the dissociation of adsorbed CH3 into adsorbed CH2 and H on Mo(110) with 7.1 preadsorbed CH3 per nm² (lateral cell area: 1.12 nm²) was studied in rev-vdW-DF2 (remark: not checked against measurements; the layer rearranges into a higher form than its reference, and a lower one may exist), where its reaction energy at infinite separation of the adsorbed species equals -0.37 eV.

The reaction Zr(NMe2)4 → C8H23N4Zr* + H* (by C-H scission; Zr(NMe2)4 = tetrakis(dimethylamido)zirconium) at a full inhibitor layer of acetic acid (bound by AcOH → C2H3O2* + ½ H2; 7.4 per nm²), less one molecule per cell, on bare W(110) (1.48 nm² cell) was studied in r²SCAN+rVV10 (remark: not checked against measurements; a product has no bond to the surface, and might desorb), where its ΔE_r for forming the adsorbed products from the non-interacting reactants equals 0.47 eV.

Within rev-vdW-DF2, the Ru(CH2CHCHCH2)* + O* → Ru(CH2CHCHCH)* + OH* step on the (10-11) surface of Ru (remark: this method puts whole depositions too far uphill) is found to have a reaction energy at infinite separation of the adsorbed species of 0.22 eV.

Within r²SCAN+rVV10, the reaction [C4H10O3P]* + Mo(CO)6 → [C4H10O3P]Mo(CO)5* + CO at a full inhibitor layer of butylphosphonic acid (bound by BuPO3H2 + OH* → PC4H10O3* + H2O; 3.4 per nm²) on amorphous SiO2 with 4.1 OH per nm² (1.45 nm² cell) (remark: not checked against measurements; one patch of a glass that a learned potential made; the slab has a lower form) is found to have a ΔE_r for forming the adsorbed products from the non-interacting reactants of 0.43 eV.